DFT results

AuCd-type PtMo (110) surface, 4.6 Å film by HSEsol → N(E) within ~0.2 eV of E$_F$ 0.645 states/eV per atom